Computed values

crystal	system	method	remark	NQCC C_Q for ¹⁷O [MHz]
amorphous InGaZnO4 (cooled at 3 K/ps)	O atom (bonded to 1 Ga and 3 Zn; 3.76 Å from the defect) at interstitial H (charge -1; as a hydroxyl; nearest metals In at 2.5 Å, In at 2.5 Å, In at 2.7 Å, Zn at 2.8 Å and Zn at 2.8 Å)	LAK on r2SCAN geometries	such values missed their lab check; a learned potential made the glass; it may ionize in a larger cell; metals trap two of the electrons, and in HSE06 such forms are almost never as stable as charge +1; includes a lasting rearrangement of the glass	2.44